We ran r2SCAN+rVV10 on CaSbScTe (P4/mmm, No. 123) and found that its E_form is -1.4 eV atom⁻¹.

Experimentally, AlF3 (R-3c) has a formation enthalpy of -1504 kJ/mol (298 K). We ran r²SCAN on α-aluminum fluoride and found that its E_form is -3.9 eV atom⁻¹.

When AuCd3 (P6_3cm, No. 185) is calculated with r²SCAN, the E_form is -0.2 eV atom⁻¹.

We ran r2SCAN+rVV10 on LaLiSe2 (I4_1/amd, No. 141) and found that its E_form is -1.9 eV atom⁻¹.

When AuI3Li2 (P-42_1m, No. 113) is calculated with r2SCAN+rVV10, the E_form is -0.9 eV atom⁻¹.

We ran r²SCAN on Ge3PdY2 (P6/mmm, No. 191) and found that its E_form is -0.9 eV atom⁻¹.

We ran r2SCAN+rVV10 on Br2CsF (P4mm, No. 99) and found that its E_form is -1.5 eV atom⁻¹.

When AgScSe2 (R3m, No. 160) is calculated with r2SCAN+rVV10, the E_form is -1.3 eV atom⁻¹.